Crystal	Space group	System	Method	Remark	Isotropic ¹³C hyperfine coupling a [MHz]	Axial ¹³C hyperfine coupling b (A∥ = a + 2b) [MHz]
cubic carbon (C)	Fd-3m, no. 227	Be-Be pair (Be_C–Be_C), charge 0, spin 1, about C3v symmetry, nucleus: C with 3 C at 1.51 to 1.52 Å and 1 Be at 1.77 Å, with the most spin, mean of 3 alike	r²SCAN on HSE06 geometries	in a test radical the isotropic part was over 25% off the all-electron value	43.3	15.8